Calculated properties

cubic spinel zinc germanate
functional: vdW-DF-C09
effective mass of electrons: 0.22 m0

Al₃B₃N₃SbP₂ (P31m, No. 157)
functional: r2SCAN
effective mass of electrons: 0.28 m0

Cd2Si2P3As (C2)
functional: PBEsol
effective mass of electrons: 0.33 m0

GaSBr (Pmn2₁, No. 31)
functional: rVV10
effective mass of electrons: 0.28 m0

Li₂BaSiTe₄ (I4̄2m, No. 121)
functional: SOGGA
effective mass of electrons: 0.33 m0

SrMg₅SeS₅ (P1, No. 1)
functional: LDA
remark: doubtful
effective mass of electrons: 0.41 m0

IrAsTe (Pmn21)
functional: HSE06
effective mass of electrons: 0.40 m0

CdHgZn2Te4 (I-4)
functional: HSE06
effective mass of electrons: 0.09 m0

InAl₂GaP₃As (Pm, No. 6)
functional: r2SCAN
remark: doubtful: two programs disagree under PBEsol
effective mass of electrons: 0.33 m0

Cu₂SnCl₆ (R3, No. 146), 2D sheet, 2 layers
functional: r2SCAN+D3(BJ)
effective mass of electrons: 0.48 m0

potassium trifluorostannate(II) (R3̄, No. 148)
functional: mBEEF
effective mass of electrons: 1.16 m0

ZrSnS₄ (C2/m, No. 12), 2D sheet, 1 layer
functional: rVV10
effective mass of electrons: 0.76 m0